DFT results

- bare (110) face of NiAl, O atom (bonded to Mo, and to Al of the surface) of intact adsorbed MoOCl4, surface coverage 1.08 nm⁻²: r²SCAN+rVV10 (remark: may be in another magnetic state; at best metastable, as a reacted form is lower) O–Mo bond length 1.80 Å, O(adsorbate)-Al(surface) bond distance 1.82 Å, height h above the top non-H atom of the adsorbate-free slab 1.9 Å